{"formula": "HfNbSi2", "sg": "Pmc21", "xc": "DFT (r2SCAN)", "remark": "metallic, and in good metals electrons carry most of the heat", "K/μ": 1.73, "speed of sound (longitudinal) [km s⁻¹]": 6.09, "S-wave velocity VS [km s⁻¹]": 3.47, "mean sound velocity vm [km s⁻¹]": 3.86, "Debye temperature [K]": 455, "minimum lattice thermal conductivity [W m⁻¹ K⁻¹]": 1.1}
{"formula": "Zr8O2N", "sg": "No. 164", "xc": "DFT (r2SCAN)", "shear modulus μ [GPa]": 39.5, "Young's modulus [GPa]": 107, "Poisson's ratio (μ)": 0.36, "crystallographic density Dx [g/cm^3]": 6.31, "bulk modulus of elasticity [GPa]": 124, "universal elastic anisotropy (AU)": 1.9}
{"formula": "YScGa", "sg": "No. 189", "xc": "DFT (r2SCAN)", "ħω_p [eV]": 2.17, "vF,rms [×10⁵ m/s]": 2.88, "ρ0 × λ [×10⁻¹⁶ Ω m²]": 32.5, "plasma frequency along the direction where it is lowest [eV]": 1.76, "plasma frequency along the direction where it is highest [eV]": 2.81, "best-axis ρλ [×10⁻¹⁶ Ω m²]": 18.6}
{"formula": "AcAlOsO6", "sg": "No. 149", "xc": "DFT (r2SCAN)", "magnetic moment [μ_B/atom]": 0.00}